According to r2SCAN, the (11-20) surface of La2Pd2SiAs (P-6m2) (10.7 Å film) has a surface energy of 1.30 J/m2.
At the PBEsol level, the (10-10) surface plane of Y3RuGa3Ge2 (yttrium ruthenium gallium germanide) (P-62m) (film 6.0 angstroms in thickness) shows a surface energy of 1.35 J/m2.
At the HSE03+SOC level, the (100) surface of BaMg2Ge2 (I4/mmm) (6.9 Å film) (remark: doubtful: it includes the strain energy of another functional's geometry) shows a surface energy of 0.93 J/m2.
At the PBEsol level, the (110) surface plane of intermetallic Ru2PtNiAl4 (P4/mmm) (film 8.5 angstroms in thickness) shows a surface energy of 2.09 J/m2.
According to PBEsol, the (11-20) surface of BaRh2Zn (R3m) (10.9 Å film) has a surface energy of 1.27 J/m2.
According to PBEsol, the (100) surface plane of NaMg2InSe4 (sodium magnesium indium selenide) (I-42m) (film 6.2 angstroms in thickness) has a surface energy of 0.56 J/m2.
According to HSE06, the (100) surface plane of B2NP (Pmn2_1) (film 7.2 angstroms in thickness) has a surface energy of 0.19 J/m2.
At the r2SCAN+rVV10 level, the (11-20) surface of SrAg2Te2 (P-3m1) (6.9 Å film) shows a surface energy of 0.53 J/m2.
According to r2SCAN, the (110) surface of Ti3Ir (Fm-3m) (11.0 Å film) has a surface energy of 2.15 J/m2.
At the PBEsol level, the (010) surface plane of Ba2HfOS3 (Immm) (film 12.4 angstroms in thickness) shows a surface energy of 0.68 J/m2.
According to PBEsol, the (111) surface plane of Ni6Zn2N (nickel zinc nitride) (Fm-3m) (film 8.3 angstroms in thickness) has a surface energy of 1.99 J/m2.
At the r2SCAN+D3(BJ)-ATM level, the (0001) surface plane of intermetallic Pu2TaRh9 (P-3m1) (film 20.4 angstroms in thickness) shows a surface energy of 2.12 J/m2.